RPBE run on Σ5 (310)[001] symmetric tilt grain-boundary diffusion of interstitial F in CsCl-type IrAl (remark: not checked against measurements) finished: ΔE_seg (reference: same defect in bulk IrAl, negative = segregation favored) = -3.44 eV